First-principles data

r²SCAN run on α-Al₂O₃, Be dopant on an Al site, spin magnetic moments of 2 and 1 μB in charge states +1 and 0, respectively (remark: from an extrapolated curve; such values missed their lab check) finished: Franck–Condon shift dFC in charge state +1, from the geometry of charge state 0 = 0.71 eV, Huang–Rhys factor in charge state +1, starting from the geometry of charge state 0 = 10
HISS run on missing O atom with 2 H atoms added, near the boundary of amorphous HfO₂ on amorphous InGa₃Zn₂O₈, d_int = 0.7 Å (in a-InGa₃Zn₂O₈, from interface #1) (remark: one site in one model; a nearby site is lower; a lower state of another sort isn't counted; a lower structure may be missing; the passivant doesn't stay bonded at the defect; not checked against measurements) finished: energy required to remove 2 H as free atoms, with the charge staying at +2 = 5.31 eV